DFT results

According to DFT-r2SCAN, LiMnCl3 [P1, no. 1] has a D_calc of 2.72 g/cm³, a formation energy with respect to competing phases of 15 meV/atom and an atomization energy per atom of 3.53 eV/atom.